a single Sb adatom on Cu(111) by r2SCAN+rVV10 (remark: this method missed its lab check on barriers) → lowest-barrier direction's hop activation energy 0.035 eV
single W adatom on the Mo(100) surface by GGA-PBEsol (remark: the same calculation in r2SCAN+rVV10 missed its lab check on barriers) → lowest-barrier direction's hop activation energy 2.383 eV, surface exchange barrier 1.515 eV